{"formula": "PtTaNbTe6", "sg": "Cm", "xc": "rVV10", "computed band gap [eV]": 0.00}
{"formula": "Cu₂NbO₆V", "sg": "R3", "case": "under uniaxial strain of -1.5% in the [0001] direction", "xc": "r²SCAN0", "computed band gap [eV]": 2.35}